According to DFT-PBEsol, a sheet of NbTe2 (on the lattice of VTe2) has a nearest-neighbor distance averaged over all atoms of 2.775 angstrom, an out-of-plane distance between the outermost atoms of 3.802 angstrom and an average distance from the Nb site to its 6 nearest neighbors of 2.775 angstrom. At the DFT-PBEsol level, Ca2HfGeO6 in P4/mmm (on the lattice of Ca2TiGeO6) shows a nearest-neighbor distance averaged over all atoms of 2.000 angstrom and an average distance from the Hf site to its 6 nearest neighbors of 1.936 angstrom. At the DFT-r2SCAN level, Mo2Pt3 in P-3m1 (on the lattice of Mo2Ru3) shows a nearest-neighbor distance averaged over all atoms of 2.696 angstrom and an average distance from the Pt site to its 12 nearest neighbors of 2.732 angstrom. At the DFT-r2SCAN level, ZrHf2TaSi8 in C222 (on the lattice of ZrTi2TaSi8) shows a nearest-neighbor distance averaged over all atoms of 2.558 angstrom and an average distance from the Hf site to its 14 nearest neighbors of 2.877 angstrom. At the DFT-PBEsol level, a two-dimensional structure of TaO2 shows a nearest-neighbor distance averaged over all atoms of 2.069 angstrom, an out-of-plane distance between the outermost atoms of 2.246 angstrom, a cell parameter a of 3.010 angstrom and an average distance from the O site to its 3 nearest neighbors of 2.069 angstrom. At the DFT-PBEsol level, FeCoNi2 in Pmma (+1.6% biaxial strain in the (001) plane, other dimensions held) shows a nearest-neighbor distance averaged over all atoms of 2.462 angstrom, a minimum distance from Co to its nearest neighbors of 2.468 angstrom and a longest Co–neighbour distance in the first coordination sphere of 2.499 angstrom. According to DFT-PBEsol, a sheet of TiVO4 (+0.8% biaxial strain in its plane) has a nearest-neighbor distance averaged over all atoms of 1.939 angstrom, an out-of-plane distance between the outermost atoms of 1.917 angstrom, a minimum distance from Ti to its nearest neighbors of 1.954 angstrom and a longest Ti–neighbour distance in the first coordination sphere of 1.974 angstrom. At the DFT-PBE level, HfMoTiN3 in Imm2 (on the lattice of HfZrTiN3) shows a nearest-neighbor distance averaged over all atoms of 2.192 angstrom and an average distance from the Mo site to its 6 nearest neighbors of 2.273 angstrom. According to DFT-PBEsol, a two-dimensional structure of Bi2Te3 (+3% uniaxial strain along a shortest lattice vector, other dimensions held) has a nearest-neighbor distance averaged over all atoms of 3.083 angstrom, an out-of-plane distance between the outermost atoms of 7.384 angstrom, a minimum distance from Te to its nearest neighbors of 3.045 angstrom and a longest Te–neighbour distance in the first coordination sphere of 3.242 angstrom. At the DFT-PBEsol level, a two-dimensional structure of GeSSe shows a nearest-neighbor distance averaged over all atoms of 2.464 angstrom, an out-of-plane distance between the outermost atoms of 2.908 angstrom, a cell parameter a of 3.477 angstrom and an average distance from the Ge site to its 6 nearest neighbors of 2.480 angstrom. At the DFT-PBE level, a two-dimensional structure of HfSnS4 shows a nearest-neighbor distance averaged over all atoms of 2.562 angstrom, an out-of-plane distance between the outermost atoms of 2.927 angstrom, a cell parameter a of 3.659 angstrom, a cell parameter along the b axis of 6.433 angstrom and an average distance from the Hf site to its 6 nearest neighbors of 2.568 angstrom. At the DFT-PBE level, Hg2GaAlS4 in I-4 (on the lattice of Au2GaAlS4) shows a nearest-neighbor distance averaged over all atoms of 2.315 angstrom and an average distance from the Hg site to its 4 nearest neighbors of 2.631 angstrom. According to DFT-PBEsol, a two-dimensional structure of NiIBr (+2% biaxial strain in its plane) has a nearest-neighbor distance averaged over all atoms of 2.601 angstrom, an out-of-plane distance between the outermost atoms of 2.801 angstrom, a minimum distance from I to its nearest neighbors of 2.660 angstrom and a longest I–neighbour distance in the first coordination sphere of 2.660 angstrom. At the DFT-PBE level, Zr2CrB2 in P4/mbm (+3% biaxial strain in the (001) plane, other dimensions held) (remark: not the ground state) shows a nearest-neighbor distance averaged over all atoms of 2.282 angstrom, a minimum distance from Zr to its nearest neighbors of 2.556 angstrom and a longest Zr–neighbour distance in the first coordination sphere of 2.892 angstrom. According to DFT-PBEsol, 2H-CuScO2 in P63/mmc (-3% biaxial strain in the (0001) plane, other dimensions held) has a nearest-neighbor distance averaged over all atoms of 1.864 angstrom, a minimum distance from Sc to its nearest neighbors of 2.066 angstrom and a longest Sc–neighbour distance in the first coordination sphere of 2.066 angstrom. According to PBE+D3(BJ), W2Mo2S7Se in Pm (-3% uniaxial strain along [010], other dimensions held) has a nearest-neighbor distance averaged over all atoms of 2.398 angstrom, a minimum distance from W to its nearest neighbors of 2.385 angstrom and a longest W–neighbour distance in the first coordination sphere of 2.514 angstrom. According to DFT-PBEsol, BiScO3 in Pm-3m (on the lattice of BiRuO3) has a nearest-neighbor distance averaged over all atoms of 2.124 angstrom and an average distance from the Sc site to its 6 nearest neighbors of 1.961 angstrom. At the DFT-PBEsol level, Na2O in Pn-3m (on the lattice of Ag2O) shows a nearest-neighbor distance averaged over all atoms of 2.037 angstrom and an average distance from the Na site to its 2 nearest neighbors of 2.037 angstrom. According to PBE+D3(BJ), CuSbF2Br2 in Pmn21 (on the lattice of CuSbF2Cl2) has a nearest-neighbor distance averaged over all atoms of 2.262 angstrom and an average distance from the Br site to its first coordination shell of 2.486 angstrom. At the DFT-PBEsol level, TiV2NbO8 in Cmmm (-1.5% biaxial strain in the (001) plane, other dimensions held) shows a nearest-neighbor distance averaged over all atoms of 1.927 angstrom, a minimum distance from V to its nearest neighbors of 1.897 angstrom and a longest V–neighbour distance in the first coordination sphere of 1.962 angstrom. At the DFT-r2SCAN level, HfTi2V2N5 in R-3m (+1.6% uniaxial strain along [0001], other dimensions held) shows a nearest-neighbor distance averaged over all atoms of 2.124 angstrom, a minimum distance from Hf to its nearest neighbors of 2.187 angstrom and a longest Hf–neighbour distance in the first coordination sphere of 2.187 angstrom. According to DFT-PBEsol, LiScS2 in R-3m (-3% biaxial strain in the (0001) plane, other dimensions held) has a nearest-neighbor distance averaged over all atoms of 2.528 angstrom, a minimum distance from Li to its nearest neighbors of 2.543 angstrom and a longest Li–neighbour distance in the first coordination sphere of 2.543 angstrom. At the DFT-PBE level, chlorargyrite (AgCl) (+3.38% shear strain between [110] and [001]) shows a nearest-neighbor distance averaged over all atoms of 2.805 angstrom, a minimum distance from Cl to its nearest neighbors of 2.805 angstrom and a longest Cl–neighbour distance in the first coordination sphere of 2.805 angstrom. At the rev-vdW-DF2 level, PtPdSe2S2 in P21 (+3% uniaxial strain along [100], other dimensions held) shows a nearest-neighbor distance averaged over all atoms of 2.317 angstrom, a minimum distance from Pd to its nearest neighbors of 2.351 angstrom and a longest Pd–neighbour distance in the first coordination sphere of 2.503 angstrom.